Crystal & Symmetry & System & Functional & Surface energy [J/m^2] \\
\hline
Fe2CoAl & F-43m & (110) surface & r²SCAN & 2.20 \\
M'-terbium tantalate & - & (010) surface & r²SCAN & 0.85 \\